crystal & symmetry & theory & remark & enthalpy of formation [eV per atom] \\
\hline
Sn5Si3 & Cm & AM05 & - & 0.14 \\
CGe7 & P3m1, trigonal & DFT-PBE & doubtful: it includes the strain energy of another functional's geometry & 0.36 \\
Ga4SSeTe2 & P3m1, trigonal & PBE+D3(BJ) & - & -0.42 \\
CLi6Se & P-6m2, hexagonal & DFT-r2SCAN & doubtful: it includes the strain energy of another functional's geometry & -0.31 \\